First-principles data

Crystal  Symmetry  Case  Method  Result
Ta$_{11}$Ca$_{8}$SbO$_{38}$  #3  -  r²SCANh  volume 13.6 Å³ per atom
Bi$_{2}$Ag$_{2}$Ca  #63  -  r2SCAN meta-GGA  calculated density 8.75 g cm⁻³; decomposition energy ΔE$_{d}$ (compound minus competing phases) 57 meV atom⁻¹; cohesive energy 2.81 eV per atom; density of states at the Fermi energy 0.45 per eV per atom
BiIn$_{2}$Se  #141  -  r²SCAN+rVV10  volume 27.4 Å³ per atom
Rh5GeSi2  P2/m  -  r2SCAN meta-GGA  shear elastic modulus 74 GPa; tensile modulus 197 GPa
Ni8GeSi7  P-1  neutral Ni vacancy  r2SCAN meta-GGA  change in net magnetic moment per vacancy 0.00 μ_B
OsTi$_{3}$Zr$_{2}$ (11$\bar{2}$3) surface  #166  -  r2SCAN meta-GGA  surface energy per unit area 2.19 J m⁻²
calcium orthogermanate  #55  -  r²SCAN+rVV10  electron effective mass 0.42 m_e
K2PbTe2  C2/c  -  r²SCAN+rVV10  bulk elastic modulus 16 GPa